Simulation summary

PBEsol gives V4AuSnC2 (P-6m2) a heat of formation of -0.4 eV per atom.
MACE-MPA-0 (machine-learned potential) gives AgLi₂PS₄ (I4̄2m) a cell volume per atom of 20 A^3/atom.
HSE06 predicts that Mn₃CrMo₂ (R3̄m) has a calculated energy gap of 0.0 eV.
LDA (VWN) gives anti-ThCr2Si2-type BiGd₂O₂ (biaxial ε_∥ = +2%, (001) plane) a total magnetic moment per atom of 2.8 μ_B/atom.
r2SCAN predicts that NaLi2AsBr6 (R-3) has a lowest Γ-point phonon frequency excluding acoustic modes (imaginary reported as negative) of 62.63 1/cm, a relative permittivity ε_r (electronic contribution, averaged over directions) of 3.817, an orientationally averaged refractive index in the long-wavelength limit of 1.954 and a double refraction (n_e − n_o) of -0.198.
HSE06 gives AuCaSrSb (I4̄m2) a maximum zone-centre vibrational frequency of the computational cell of 191.5 1/cm and an E_mix (ref. Sr₂AuSb and Ca₂AuSb, both Fm3̄m) of 12.79 meV per atom.
M05-2X gives AuLaSe₂ (C2/m) (biaxial ε_∥ = -1%, (001) plane) a calculated minimum direct energy gap of 4.450 eV.
r2SCAN gives ordered In₀.₅Ga₀.₅ (P6̄m2) a density of 6.769 g/cc, a ⟨d_NN⟩ of 3.159 Å, a cell length a of 3.192 Å, a cell length c of 5.131 Å and an average distance from the In site to its 12 nearest neighbors of 3.175 Å.
r2SCAN+SOC predicts that ordered Mg₁.₅Zn₀.₅Cu (Cmmm) (lattice parameters set to Mg₃Au₂Zn values) has a DOS within ~0.2 eV of E_F of 0.292 states/eV per atom.
As measured, TiBaO3 (P4mm) has a density of 5.9 g/cm³ (single crystal, given as specific gravity). r2SCAN predicts that TiBaO₃ (R3̄) has a density of 5.383 g/cc, a ⟨d_NN⟩ of 2.048 Å, a cell length a of 5.435 Å, a cell length c of 16.87 Å and an average distance from the Ba site to its 6 nearest neighbors of 2.707 Å.
r2SCAN gives CoSb2 (I4/mcm) a lowest Γ-point phonon frequency excluding acoustic modes (imaginary reported as negative) of 62.92 1/cm.
B3LYP gives Ti₂Si₅C₇ (R3m) a lowest Γ-point phonon frequency excluding acoustic modes (imaginary reported as negative) of 67.60 1/cm.
v2-sregTM predicts that VZn2 (P6/mmm) (remark: not the ground state; doubtful) has a DOS within ~0.2 eV of E_F of 0.828 states/eV per atom and a mean magnitude of the group velocity on the Fermi surface of 2.002 10⁵ m/s.
r2SCAN gives AgRuHfY (P4mm) a calculated energy gap of 0.0 eV.
GFN1-xTB (tight binding) gives ordered GaAs₀.₈P₀.₂ (Imm2) a bulk modulus B of 59 GPa.
HISS+SOC gives CuAgSi (F4̄3m) a calculated energy gap of 0.0 eV.
r2SCAN predicts that BiNbO4 (Pbcn) (on the lattice of BiVO4) has a ⟨d_NN⟩ of 1.968 Å and an average distance from the Nb site to its 4 nearest neighbors of 1.911 Å.
r2SCAN+rVV10 gives Ge₂MoSiO₆ (R3) (remark: doubtful: the cells may be in different spin or electronic states, so their differences needn't come from the stated change) a DOS within ~0.4 eV of E_F of 0.246 states/eV per atom and a maximum zone-centre vibrational frequency of the computational cell of 677.4 1/cm.
PBEsol gives Mg2Hg5Se2Te5 (R3m) a cell volume per atom of 32 A^3/atom.
r2SCAN predicts that RbHS (Cmcm) (P = 3 GPa) (remark: without LO-TO splitting) has a highest Γ-point phonon frequency of 2664 1/cm.
PBEsol predicts that Ag₃CuV₆ (Amm2) has a polycrystalline longitudinal sound velocity of 5.323 km s⁻¹, an aggregate shear-wave velocity V_S of 2.517 km s⁻¹ and a θ_D^el of 350.2 K.
PBEsol gives InPd₉Sb₂ (P3̄m1) a lowest Γ-point phonon frequency excluding acoustic modes (imaginary reported as negative) of 27.05 1/cm.
LDA (VWN) gives Y₂Si₃Al₃ (Pmmm) a calculated energy gap of 0.0 eV.
SevenNet-0 (machine-learned potential) gives Rb₃OI (Pm3̄m) a heat of formation of -1.2 eV per atom.